r²SCAN+D3(BJ)+SOC predicts that the point defect Cl_S in Ag3GeS4 in #121 (1 of 16 replaced) has an electronic DOS in a window of about ±0.4 eV centered on the Fermi energy of 0.481 states/eV per atom.